At the DFT (PBEsol) level, solute H at the Σ11 (332) [1-10] symmetric tilt boundary of a bcc Mo bicrystal (1.07 at/nm² of solute) (remark: the same calculation in r2SCAN missed its lab check) shows a segregation energy from its most stable site in bulk Mo (negative if bound) (most stable site) of -0.85 eV.